First-principles data

crystal	case	theory	remark	isotropic ⁶⁷Zn hyperfine coupling a [MHz]	axial ⁶⁷Zn hyperfine coupling b (A∥ = a + 2b) [MHz]
wurtzite ZnO	phosphorus on the oxygen site, charge 0, spin 1/2, about C1 symmetry, nucleus: Zn with 3 O at 1.94 to 1.97 Å and 1 P at 2.27 Å, 2.27 Å from the atom with the most spin	HSE06	the isotropic part lacks core polarization	16.3	5.74